Simulation summary

1. B3 AlAs, tungsten incorporated on the aluminum sublattice: r²SCAN with HSE06 band edges (remark: spin-orbit coupling matters here, and is left out; less sure for a partly filled d or f shell; a charge may not be stable) transition level above valence band (0/-1) 2.06 eV, transition level below conduction band (0/-1) 0.02 eV
2. gaseous MoCl(OiPr), name: chloro(isopropoxo)molybdenum: ωB97M-V//ωB97X-D3(BJ) (remark: not checked against measurements) adiabatic ionization energy 7.25 eV